Computed values

TaFeAs [F-43m] | DFT-r2SCAN | shear modulus of elasticity: 110 GPa | modulus of elasticity: 281 GPa
SiPF7 [R3m, No. 160], (21-31) surface | r2SCAN+rVV10 | surface energy: 0.1 J/m2
LaScTe3 [Pnma, No. 62], temperature: 600, bands: hse06, carriers: electrons, doping: 19 | r2SCAN's bands fitted to HSE06's (with spin-orbit coupling) | bandgap of the input band structure (HSE06 with SOC): 1.17 eV
zinc-blende GeC [F-43m, No. 216], temperature: 300 | DFT-r2SCAN | r2SCAN-BTE phonon thermal conductivity at 300 K, maximised over all directions: 286.77 W m⁻¹ K⁻¹ | isotropic average of the lattice thermal conductivity tensor at 300 K without isotopic disorder (phonon Boltzmann equation, r2SCAN meta-GGA): 1172.32 W m⁻¹ K⁻¹ | Γ_4ph/Γ_total of heat-carrying phonons at 300 K (r2SCAN, BTE): 2.0 % | r2SCAN BTE mean free path Λ_50 at 50% thermal conductivity accumulation at 300 K: 436.2 nm | κ_lat along the a axis at 300 K from the phonon Boltzmann equation in r2SCAN: 286.77 W m⁻¹ K⁻¹ | b-axis lattice thermal conductivity at 300 K from the Boltzmann transport equation with r2SCAN: 286.77 W m⁻¹ K⁻¹
ZnGaON [R3m], temperature: 300, grain: 20 | Boltzmann equation in the hybrid HSE06 | mean phonon thermal conductivity at 300 K from Boltzmann transport with the HSE06 hybrid functional: 60.09 W m⁻¹ K⁻¹ | smallest eigenvalue of κ_lat (HSE06, phonon BTE, T = 300 K): 56.60 W m⁻¹ K⁻¹ | HSE06 Boltzmann-transport lattice thermal conductivity anisotropy (highest/lowest direction) at 300 K: 1.09 | avg. phonon linewidth/frequency (300 K, BTE, HSE06): 0.76 % | wave-like tunneling fraction of κ_L at 300 K from the Boltzmann transport equation with HSE06: 0.45 % | orientation-averaged phonon thermal conductivity at 300 K for a crystallite size of 20 nm, calculated with the HSE06 hybrid functional: 11.3 W m⁻¹ K⁻¹
Ba2Pd [P-3m1, No. 164] | DFT-r2SCAN | middle principal plasma frequency normalised by the highest: 1 | solar absorptance of a flat surface: 53 % | luminous transmittance in daylight (10 nm film): 49 % | quasi-static Q_LSPR (−ε_1/ε_2) at 633 nm: 0.20 | reflectance (633 nm): 46 % | variation of reflectance R with polarisation at 633 nm: 7 points
Sr6ScAl(BO3)6 [R-3, No. 148] | DFT-r2SCAN | calculated VBM–CBM gap: 5.4 eV
calcium ferrite-type CaAl2O4 [Pnma] | DFT-r2SCAN | ΔE_f: -3.3 eV/atom [measured: CaAl2O4 (amorphous): formation enthalpy = -550 kcal/mol]
Na5Mn2GaF12 [P-1, No. 2] | r2SCAN+U (remark: without LO-TO splitting) | maximum zone-center phonon frequency (no LO-TO splitting): 532 cm-1
NiPt2Se3 [P42/mbc, No. 135] | DFT-HSE06 | ΔE_f: -0.4 eV/atom
Sr3Eu3Mg2Si4O16 [P2/c] | DFT-r2SCAN (remark: the magnetic order is undecided) | magnetic polarization J: 0.68 T
AgCuNiO4 [P2/m, No. 10] | DFT-r2SCAN (remark: the magnetic order is undecided) | net magnetization: 0.0 Bohr magnetons per atom